Simulation summary

Crystal; Space group; Method; Color coordinate difference a* − b*
RbSn₂Sb₂; C2/m; r2SCAN+rVV10; 11
HfZr2C2; C2/c; r2SCAN meta-GGA; -7.2